At the r2SCAN level, the (1 1 1) face of cubic Laves phase YPt2 (top layer half a plane of Pt, then Y) shows a work function of 3.48 eV. At the r2SCAN level, the (1 0 0) face of Y2Cu2O5 in Pnma (top layer CuO2, then CuO2 and Y4O2, from the bulk band edges) shows an electron affinity of 4.59 eV.